{"formula": "LaYCu2As4", "sg": "No. 99", "xc": "DFT (r2SCAN)", "mean atomic volume [Å3/atom]": 19.8}
{"formula": "MgAu4", "sg": "I4/m", "xc": "DFT (r2SCAN)", "mean atomic volume [Å3/atom]": 17.4}
{"formula": "cobalt(III) phosphate", "sg": "No. 14", "xc": "r2SCAN+U", "mean atomic volume [Å3/atom]": 13.8}
{"formula": "Fr2NaAlAs2", "sg": "No. 72", "xc": "r2SCAN+rVV10", "mean atomic volume [Å3/atom]": 31.7}